ordered KAl₀.₅Ga₀.₅Te₂ (I4̄2m)
functional: r2SCAN+D3(BJ)-ATM
hole mass (harmonic mean over directions): 0.603 m_e

InGaSTe (Pm)
functional: TASK
hole mass (harmonic mean over directions): 0.715 m_e

WHg₂MgN₄ (I4̄2m)
functional: PBEsol
remark: doubtful: the gap is so narrow that the bands may be inverted
hole mass (harmonic mean over directions): 4.062 m_e

SbInS₃ (P2₁/m)
functional: PBEsol
hole mass (harmonic mean over directions): 0.637 m_e
shear modulus (Hill average): 13.89 GPa
Young's modulus (Hill average): 35.26 GPa
highest zone-centre vibration of the computed cell: 288.7 cm⁻¹
Poisson's ratio (Hill average): 0.269
longitudinal speed of sound in a polycrystal: 3.101 km/s

AuCl (I41/amd)
functional: GLLB-SC
hole mass (harmonic mean over directions): 0.593 m_e

Li₆PO₅I (F4̄3m)
functional: BLYP
hole mass (harmonic mean over directions): 3.474 m_e

Pb₂Sb₂O₇ (C2/m)
functional: r2SCAN
remark: doubtful
hole mass (harmonic mean over directions): 1.988 m_e

BeCaGe (F4̄3m)
functional: PBEsol
hole mass (harmonic mean over directions): 0.384 m_e
elastic constant C11: 113.0 GPa
elastic constant C12: 26.81 GPa
elastic constant C44: -1.25 GPa

Zn₆S₂SeTe₃ (P3m1)
functional: r2SCAN+D3(BJ)
hole mass (harmonic mean over directions): 0.306 m_e

BiCa₂SbO₆ (R3̄)
functional: r2SCAN+D3(BJ)-ATM
remark: doubtful
hole mass (harmonic mean over directions): 1.725 m_e

SnAl₂Si₃O₁₁ (P1)
functional: SCAN+rVV10
hole mass (harmonic mean over directions): 3.644 m_e

Al₂CdO₄ (Pnma)
functional: r2SCAN
remark: doubtful
hole mass (harmonic mean over directions): 3.148 m_e

Al₂ZnCu₂Se₅ (Cm)
functional: r2SCAN
hole mass (harmonic mean over directions): 0.684 m_e

LaKSTe (R3m)
functional: PBEsol
hole mass (harmonic mean over directions): 0.587 m_e
shear modulus (Hill average): 19.11 GPa
Young's modulus (Hill average): 48.01 GPa
elastic constant C11: 66.06 GPa
elastic constant C12: 21.03 GPa

Rb2Na2HgAs2 (R-3m)
functional: PBEsol+SOC
hole mass (harmonic mean over directions): 0.971 m_e
shear modulus (Hill average): 3.65 GPa
Young's modulus (Hill average): 10.21 GPa
elastic constant C11: 26.13 GPa
elastic constant C12: 9.04 GPa

MgCa₂S₃ (Immm)
functional: r2SCAN
hole mass (harmonic mean over directions): 0.543 m_e